Task: estimate the RPBE on r²SCAN geometries result for Re impurity in V₂N (divanadium nitride) (P3̄1m, #162) (Δμi ≤ 0 and vacancy E_f ≥ 0 as the only bounds on the rich limits, no limits from other compounds) (remark: the same calculation in r2SCAN missed its lab check).
Answer: equilibrium activation energy Q for diffusion via V vacancies in the V-rich limit, measured from its lowest-energy site 5.36 eV and activation energy for V-vacancy-mediated diffusion at equilibrium under N-rich conditions, referenced to the most stable site 4.09 eV

Q: What does PBEsol on r²SCAN geometries give for Bi impurity in VN (vanadium mononitride) (P6̄m2, #187) (Δμi ≤ 0 and vacancy E_f ≥ 0 as the only bounds on the rich limits, no limits from other compounds) (remark: the same calculation in r2SCAN missed its lab check; this route is in doubt)?
A: The equilibrium activation energy Q for diffusion via V vacancies in the V-rich limit, measured from its lowest-energy site is 6.86 eV, the activation energy for N-vacancy-mediated diffusion at equilibrium under V-rich conditions, referenced to the most stable site is 6.46 eV, the activation energy for V-vacancy-mediated diffusion at equilibrium under N-rich conditions, referenced to the most stable site is 4.10 eV and the N-rich equilibrium activation enthalpy of diffusion via V_N, with its most stable site as the zero of energy is 14.74 eV.